DFT results

When the (11-20) surface of BaSrCuO2Br (R3m) (4.1 Å film) is calculated with LDA, the mean distance to the nearest neighbour is 2.155 Å, the distance between the film's outermost nuclei is 2.170 Å and the shortest distance between two atoms is 1.761 Å.
We ran GGA-PBE on Zn substituting for Fe in Ni3Fe (I4/mmm) (20% Zn) and found that its lattice constant a is 3.551 Å, its lattice constant c is 7.083 Å, its mean distance from the doped site to its 12 nearest neighbours is 2.531 Å and its change in volume per atom is 0.612 %.